DFT results

According to r²SCAN+rVV10, InCmBr6 [#5] has a bulk layer spacing d of 6.33 Å and a minimum interlayer atom–atom distance of 3.84 Å.
According to r²SCAN+U+rVV10, W2O3I4 [P2/m] has a bulk layer spacing d of 8.21 Å and a minimum interlayer atom–atom distance of 3.96 Å.
According to r²SCAN+rVV10, Zr2GaTe [#63] has a bulk layer spacing d of 12.14 Å and a minimum interlayer atom–atom distance of 3.92 Å.
According to r²SCAN+rVV10, CaC [#12] has a bulk layer spacing d of 6.64 Å and a minimum interlayer atom–atom distance of 4.10 Å.
At the r²SCAN+rVV10 level, C26H30Cu2N4O10 [#2] shows a bulk layer spacing d of 5.36 Å and a minimum interlayer atom–atom distance of 1.87 Å.
At the r²SCAN+rVV10 level, Sr2S [#129] shows a bulk layer spacing d of 11.94 Å and a minimum interlayer atom–atom distance of 4.19 Å.
According to r²SCAN+rVV10, AgSeO3 [#12] has a bulk layer spacing d of 6.40 Å and a minimum interlayer atom–atom distance of 3.06 Å.
According to r²SCAN+rVV10, AgAuTe2 [#71] has a bulk layer spacing d of 5.91 Å and a minimum interlayer atom–atom distance of 3.72 Å.
According to r²SCAN+rVV10, TaNiSe5 [#63] has a bulk layer spacing d of 6.32 Å and a minimum interlayer atom–atom distance of 3.75 Å.
According to r²SCAN+rVV10, BiGaTe [#8] has a bulk layer spacing d of 7.36 Å and a minimum interlayer atom–atom distance of 3.97 Å.
According to r²SCAN+rVV10, BaP15 [#2] has a bulk layer spacing d of 11.38 Å and a minimum interlayer atom–atom distance of 3.12 Å.
At the r²SCAN+rVV10 level, PdBrCl3 [#1] shows a bulk layer spacing d of 4.78 Å and a minimum interlayer atom–atom distance of 3.24 Å.
At the r²SCAN+U+rVV10 level, BaMnSn2F8 [#2] shows a bulk layer spacing d of 5.95 Å and a minimum interlayer atom–atom distance of 2.55 Å.
According to r²SCAN+rVV10, Ag3CdCl8 [#12] has a bulk layer spacing d of 5.66 Å and a minimum interlayer atom–atom distance of 3.43 Å.
At the r²SCAN+rVV10 level, C13H11NNiO6 [#2] shows a bulk layer spacing d of 5.83 Å and a minimum interlayer atom–atom distance of 1.67 Å.
According to r²SCAN+rVV10, TiAsS4 [#10] has a bulk layer spacing d of 5.79 Å and a minimum interlayer atom–atom distance of 3.61 Å.
At the r²SCAN+rVV10 level, TaNb2Te6 [#8] shows a bulk layer spacing d of 6.72 Å and a minimum interlayer atom–atom distance of 3.61 Å.
At the r²SCAN+rVV10 level, NaNbCl6 [#14] shows a bulk layer spacing d of 9.36 Å and a minimum interlayer atom–atom distance of 3.53 Å.
According to r²SCAN+rVV10, Ta2Se3 [#12] has a bulk layer spacing d of 6.73 Å and a minimum interlayer atom–atom distance of 3.59 Å.
At the r²SCAN+rVV10 level, SrV2O2F8 [#12] shows a bulk layer spacing d of 6.47 Å and a minimum interlayer atom–atom distance of 2.72 Å.
At the r²SCAN+rVV10 level, Ba4RhPd [#15] shows a bulk layer spacing d of 8.83 Å and a minimum interlayer atom–atom distance of 4.39 Å.
According to r²SCAN+rVV10, AuMo6Te6 [#12] has a bulk layer spacing d of 7.90 Å and a minimum interlayer atom–atom distance of 3.71 Å.
According to r²SCAN+rVV10, Ni2VTe3 [#11] has a bulk layer spacing d of 6.78 Å and a minimum interlayer atom–atom distance of 3.83 Å.
According to r²SCAN+rVV10, ScGeTe4 [#36] has a bulk layer spacing d of 8.11 Å and a minimum interlayer atom–atom distance of 3.78 Å.
According to r²SCAN+rVV10, SrAl2Cl8 [#13] has a bulk layer spacing d of 6.70 Å and a minimum interlayer atom–atom distance of 3.68 Å.
At the r²SCAN+rVV10 level, Ba8NiAu2 [C2/m] shows a bulk layer spacing d of 7.81 Å and a minimum interlayer atom–atom distance of 4.51 Å.
According to r²SCAN+rVV10, C8H6Br2CdN4 [#63] has a bulk layer spacing d of 5.93 Å and a minimum interlayer atom–atom distance of 2.28 Å.
According to r²SCAN+rVV10, InSbSe [Cm] has a bulk layer spacing d of 7.28 Å and a minimum interlayer atom–atom distance of 3.78 Å.
At the r²SCAN+rVV10 level, GaBr [#12] shows a bulk layer spacing d of 6.22 Å and a minimum interlayer atom–atom distance of 3.66 Å.
According to r²SCAN+rVV10, Gd3BiO4Br4 [#38] has a bulk layer spacing d of 8.10 Å and a minimum interlayer atom–atom distance of 3.72 Å.
According to r²SCAN+rVV10, NbS3 [P21/m] has a bulk layer spacing d of 8.85 Å and a minimum interlayer atom–atom distance of 3.64 Å.
According to r²SCAN+rVV10, TlReOBr4 [C2/m] has a bulk layer spacing d of 6.19 Å and a minimum interlayer atom–atom distance of 3.67 Å.